Simulation summary

SrLaAgS₂Te in Cmcm, Sᵢ⁰, 36-atom simulation cell | DFT (PBEsol) | computed widest gap near the Fermi level: 1.138 eV | computed gap between filled and empty levels: 1.138 eV
RaB₂SnO₆ in R3̄, Va(Sn)⁰, 40-atom simulation cell | r²SCAN+D3(BJ)-ATM | computed widest gap near the Fermi level: 3.739 eV
zirconium niobium oxide (ZrNb₃O₆) in R3̄, Mo(Nb), 1 in every 12 substituted | HISS | computed widest gap near the Fermi level: 2.167 eV | computed gap between filled and empty levels: 2.167 eV | net spin moment of the cell: 1 μB | largest spin moment on one atom: 0.816 μB
Ba₄Te₂PS₇ in Cm, pair in the middle configuration | hybrid DFT (HSE06) | computed widest gap near the Fermi level: 2.181 eV | computed gap between filled and empty levels: 2.181 eV
ordered Sn₀.₃₇₅Ge₀.₆₂₅Se₀.₁₂₅Te₀.₈₇₅ in P1, Ga(Ge) (site 5 of 5), 1 in every 10 substituted | hybrid DFT (HSE06) | computed widest gap near the Fermi level: 0.395 eV | computed gap between filled and empty levels: 0.000 eV
monazite-type CaSO₄, Oᵢ⁰, 24-atom simulation cell | DFT (r2SCAN) | computed widest gap near the Fermi level: 5.361 eV | computed gap between filled and empty levels: 5.361 eV
magnesium vanadium oxide (Mg₅VO₆) in C2/m, Fᵢ⁰, 36-atom simulation cell | DSH (remark: doubtful) | computed widest gap near the Fermi level: 2.972 eV
ordered BeSnP₀.₅As₁.₅ in C2, Pb(Sn), doped with 6.25% lead | hybrid DFT (HSE06) | computed widest gap near the Fermi level: 1.240 eV | computed gap between filled and empty levels: 1.240 eV
cesium zinc phosphide (CsZn₄P₃) in P4/mmm | LC-ωPBE | computed widest gap near the Fermi level: 5.164 eV | computed gap between filled and empty levels: 5.164 eV
indium gallium aluminum arsenide (In₃Ga₂AlAs₆) in Pm | HSE03+SOC | computed widest gap near the Fermi level: 0.462 eV | computed gap between filled and empty levels: 0.462 eV
MgCd2Zn3Te6 in Cm, neutral Cd vacancy (site 1 of 2), 36-atom cell | r²SCAN+D3(BJ) (remark: doubtful: the moment doesn't fit the electron count, so bands are partly filled on this k-mesh) | computed widest gap near the Fermi level: 1.418 eV | computed gap between filled and empty levels: 0.000 eV
brownmillerite Sr₂In₂O₅, P(O) (site 1 of 3), 1 in every 20 substituted | GW (G₀W₀@r²SCAN) (remark: doubtful) | computed widest gap near the Fermi level: 1.003 eV